Calculated properties

Task: estimate the DFT-PBE result for L12 LuGa₃.
Answer: second-order elastic constant C44 38.69 GPa, ν_VRH 0.273, aggregate compressional wave velocity VP 3.758 km s⁻¹, transverse wave speed cT in a polycrystalline solid 2.099 km s⁻¹ and Debye temperature derived from elastic moduli 261.8 K
When it is measured, the Debye temperature is 187 K (single crystal, Grüneisen-Bloch fit to resistivity).

Q: What does DFT-PBEsol give for triclinic ordered In₄Ge₀.₅Si₀.₅O₈ in P1̄ (external pressure of 2 GPa)?
A: The computed energy band gap is 1.10 eV.